Simulation summary

| Crystal | Space group | Case | Theory | Remark | Result |
|---|---|---|---|---|---|
| diffusion of the interstitial N along the coincidence interface of tetragonal MoSi2(110) with β-Si3N4(0001) | - | 3:1 lattice match, 29.9° rotation, strains of 3.1% and 2.8% in Si3N4 | PBEsol | the same calculation in r2SCAN missed its lab check; an idealized interface | Em along [-111] 2.25 eV; in-plane diffusion barrier normal to [-111] 2.25 eV; lowest activation energy for migration along the boundary minus that in the bulk 1.31 eV; migration barrier in the easiest direction minus the bulk's, plus the segregation energy -2.61 eV |
| cubic SiC | F-43m | Ta substituting for Si at the C core of the Lomer edge dislocation, Burgers vector 1/2⟨110⟩, line along ⟨110⟩, glide plane (001), core structure: 5/7 ring, one defect per 12.3 Å of line | r²SCAN | the crystal between the cell's cores is strongly sheared | d_min(Ta–X) in bulk, X = any neighboring atom, charge state +1 2.02 Å; Löwdin charge of Ta in the bulk, charge state +1 1.25 e |
| α-cristobalite SiO2(101) slab bearing 4.9 single silanols (≡Si-OH) per square nanometer of surface | - | band of the O-H stretch of weakly hydrogen-bonded OH bonded to Si (the highest in wavenumber of 3 such; one mode per cell) at the reacting site after the step Hf-O-H* + HfCl4 → Hf-O-HfCl3* + HCl (earlier: HfCl4 binds at O-H and loses Cl as HCl, then H2O replaces the grafted group's Cl with OH, releasing HCl (three times)), simulation cell of 1.6 nm² | rev-vdW-DF2 | the product may have lower forms | mean length of the bonds involved in the stretch 0.978 Å |
| β-Si3N4(0001) with 6.0 NH2 and 6.0 NH per nm² | - | reaction N-H* + N-Al(NH2)2* → (N)2Al(NH2)* + NH3 (condensation; following N-H* + AlMe3 → N-AlMe2* + CH4 and then N-AlMe2* + NH3 → N-AlMe(NH2)* + CH4 and then N-AlMe(NH2)* + NH3 → N-Al(NH2)2* + CH4; the grafted Al is bonded to one N and two NH2 of the surface), 1.50 nm² cell | r2SCAN+rVV10 | not checked against measurements | activation energy 0.59 eV; reverse barrier from the adsorbed products 0.07 eV |
| In-Ga-Zn oxide (amorphous, 1:3:6 metal atomic ratio) | - | O atom (bonded to 1 In and 3 Zn at 1.92 to 2.10 Å), pristine structure from quench run 6 | r2SCAN with semicore states | such values missed their lab check; a learned potential made the glass | C_Q (e²qQ/h) of ¹⁷O 2.78 MHz |
| HfO2/SiO2 on Si0.75Ge0.25(001) strained to Si | - | Si atom (bonded to 1 F at 1.68 Å, 1 O at 1.69 Å, 2 Si at 2.47 to 2.61 Å and 1 Ge at 2.47 Å; bonded to the added F; 0.1 Å into the amorphous SiO2 from the Si0.75Ge0.25/SiO2 interface at the channel's upper face) at an O vacancy with added F (charge -1; 0.6 Å into the amorphous SiO2 from the Si0.75Ge0.25/SiO2 interface at the channel's upper face) in a stack | r2SCAN ΔSCF on HSE06 geometries | atoms' shifts narrowly missed their lab check; one small model of the interface; the alloy is an ordered stand-in; the frozen core made Si's shifts 12% too large in test molecules | Si 2p core-level shift relative to the same atom in the defect-free structure -0.64 eV |
| hexagonal Ti | P63/mmc | vacancy-assisted lithium migration, Ti-site substitutional–vacancy pair, vacancy also on the Ti site | RPBE on r2SCAN geometries | not checked against measurements; a structure wasn't relaxed in its final electronic state | in-plane migration barrier, (001) plane 0.56 eV; Em (3D), upper bound 0.67 eV; highest saddle-point energy for solute jumps, relative to the most stable solute–vacancy pair 0.47 eV; binding energy of the solute–vacancy pair (positive values mean binding) 0.10 eV |
| cubic Cu | Fm-3m | substitutional-interstitial V-O pair (V on the Cu site), 4.09 Å pair in a 108-site cell, 1 host atom common to both first shells, O–Cu coordination number 6 | PBEsol on rescaled r2SCAN geometries | not checked against measurements | pair binding energy (positive when binding is favorable) 0.036 eV |